First-principles data

- Ga2CaAs2O7 in R32, neutral missing O atom (v_O) (2-fold site), 36-atom cell, chemical potentials of the pure elements: DFT-r2SCAN E_form 3.36 eV
- CaCO3 (calcium carbonate) in P-1, neutral missing Ca atom (v_Ca), 30-atom cell, chemical potentials of the pure elements: DFT-HSE06 (remark: doubtful: it includes the strain energy of another functional's geometry) E_form 10.98 eV